harmonic transition-state theory on r2SCAN+rVV10//rev-vdW-DF2 gives *SiH2Cl → *SiHCl + *H on the Ni/Si-terminated NiSi(111) facet (remark: the same calculation in rev-vdW-DF2 missed its lab check on barriers) a decadic logarithm of the forward rate coefficient in s⁻¹ at 200 °C of 9.3, a decadic logarithm of the forward rate coefficient in s⁻¹ at 300 °C of 9.8, a decadic logarithm of the forward rate coefficient in s⁻¹ at 400 °C of 10.3 and a log10 of the reverse reaction rate per site in s⁻¹ at unit coverages and 300 °C of 4.8.
harmonic transition-state theory on rev-vdW-DF2 gives the reaction CH3C(CH2)(O)C(CH)CH2* + O* → CH3C(CH)(O)C(CH)CH2* + OH* on the Ru(10-11) surface (remark: this method missed its lab check on barriers) a log10 k_fwd (s⁻¹ per site, unit coverages) at 200 °C of -2.3, a log10 k_fwd (s⁻¹ per site, unit coverages) at 300 °C of 0.4, a log10 k_fwd (s⁻¹ per site, unit coverages) at 400 °C of 2.3 and a log10 of the reverse reaction rate per site in s⁻¹ at unit coverages and 300 °C of 5.0.
harmonic transition-state theory on rev-vdW-DF2 gives the reaction IrCl(CO)2* → Ir(CO)2* + Cl* on Si-terminated IrSi(011) (axes b < a < c) (remark: this method missed its lab check on barriers) a decadic logarithm of the forward rate coefficient in s⁻¹ at 200 °C of 6.3, a decadic logarithm of the forward rate coefficient in s⁻¹ at 300 °C of 7.4, a decadic logarithm of the forward rate coefficient in s⁻¹ at 400 °C of 8.2 and a log10 of the reverse reaction rate per site in s⁻¹ at unit coverages and 300 °C of 0.6.
harmonic transition-state theory on optB88-vdW//rev-vdW-DF2 gives the reaction RhCp(CO)2* + O* → Rh(cyclo[CCHCHCHCH])(CO)2* + OH* on Rh(111) precovered with 5.1 O per nm² (surface cell area 1.57 nm²) (remark: the same calculation in rev-vdW-DF2 missed its lab check on clean surfaces' barriers; may be too fast, as any rise to the separated fragments isn't counted) a log10 k_fwd (s⁻¹ per site, unit coverages) at 200 °C of -4.8, a log10 k_fwd (s⁻¹ per site, unit coverages) at 300 °C of -1.7 and a log10 k_fwd (s⁻¹ per site, unit coverages) at 400 °C of 0.5.
harmonic transition-state theory on rev-vdW-DF2 predicts that surface decomposition of CH3CH(CH3)NCHCNC(CH3)CH3* to CH3CH(CH3)NCHCNC(CH2)CH3* + H* on the Si termination of NiSi2(111) (remark: this method missed its lab check on barriers) has a decadic logarithm of the forward rate coefficient in s⁻¹ at 200 °C of 6.6, a decadic logarithm of the forward rate coefficient in s⁻¹ at 300 °C of 7.9, a decadic logarithm of the forward rate coefficient in s⁻¹ at 400 °C of 8.8 and a log10 of the reverse reaction rate per site in s⁻¹ at unit coverages and 300 °C of 5.9.
harmonic transition-state theory on r2SCAN+rVV10//rev-vdW-DF2 predicts that the surface reaction Mo(NH2)Br(ads) → MoBr(ads) + NH2(ads) on Mo/N-terminated β-Mo2N(001) (remark: the same calculation in rev-vdW-DF2 missed its lab check on barriers; the program warned about an electronic state) has a decadic logarithm of the forward rate coefficient in s⁻¹ at 200 °C of 0.9, a decadic logarithm of the forward rate coefficient in s⁻¹ at 300 °C of 3.1, a decadic logarithm of the forward rate coefficient in s⁻¹ at 400 °C of 4.6 and a log10 of the reverse reaction rate per site in s⁻¹ at unit coverages and 300 °C of 9.3.
harmonic transition-state theory on optB88-vdW//rev-vdW-DF2 gives the reaction CH3CCCCH3* → CH3CCCCH2* + H* on Mo(110) (remark: the same calculation in rev-vdW-DF2 missed its lab check on barriers) a decadic logarithm of the forward rate coefficient in s⁻¹ at 200 °C of 7.0, a decadic logarithm of the forward rate coefficient in s⁻¹ at 300 °C of 8.0, a decadic logarithm of the forward rate coefficient in s⁻¹ at 400 °C of 8.8 and a log10 of the reverse reaction rate per site in s⁻¹ at unit coverages and 300 °C of 6.4.
harmonic transition-state theory on optB88-vdW//rev-vdW-DF2 predicts that the loss of one H atom from adsorbed COH to the Ni(111) surface, leaving CO* and H* (remark: the same calculation in rev-vdW-DF2 missed its lab check on barriers) has a decadic logarithm of the forward rate coefficient in s⁻¹ at 200 °C of 4.0, a decadic logarithm of the forward rate coefficient in s⁻¹ at 300 °C of 5.5, a decadic logarithm of the forward rate coefficient in s⁻¹ at 400 °C of 6.6 and a log10 of the reverse reaction rate per site in s⁻¹ at unit coverages and 300 °C of -4.1.